Simulation summary

| Formula | System | Method | Result |
|---|---|---|---|
| Cu(cyclo[CCH2CH2CHCHCH2CH2CH])(hfac) adsorbed on Al/Cu-terminated θ-CuAl2(101) | hfac: hexafluoroacetylacetonate | rev-vdW-DF2 | longest intra-adsorbate C-C bond length 1.55 Å; largest Cu-O bond length inside the adsorbate 2.17 Å; largest O-C bond length inside the adsorbate 1.43 Å; largest C-F bond length inside the adsorbate 1.37 Å |
| Mo((CH3)3CN)2(N(CH3)2)2 adsorbed on Si-terminated Mo3Si(110) | - | rev-vdW-DF2 | longest intra-adsorbate C-C bond length 1.54 Å |
| Co(iPr-dad)2 adsorbed on Co/Si-terminated CoSi(100) precovered with 10.2 H per nm² | 1.56 nm² cell, iPr-dad: 1,4-diisopropyl-1,4-diazabutadiene | rev-vdW-DF2 | longest intra-adsorbate C-C bond length 1.53 Å; largest Co-N bond length inside the adsorbate 1.89 Å; largest C-N bond length inside the adsorbate 1.48 Å |
| Al(C2H5)2(acac) adsorbed on Al/Ru-terminated RuAl(110) | acac: acetylacetonate | rev-vdW-DF2 | longest intra-adsorbate C-C bond length 1.54 Å; C–O bond length in the adsorbate 1.41 Å; Al–O bond length in the adsorbate 1.88 Å |